Calculated properties

Formula  Space group  System  Theory  Calculated direct band gap [eV]
Ge4SSe3  Pmc21  sheet, 1 layer  rev-vdW-DF2  1.268